{"compound": "La2PdPtO5", "space_group": "P2/m", "method": "DFT-r2SCAN", "ΔHf [eV/atom]": -2.41}